First-principles data

## tetragonal K2HgSiSe4 (I-42m, tetragonal), +2.4% uniaxial strain parallel to [001]
GGA-PBEsol results
volume: 27.0 Å³ per atom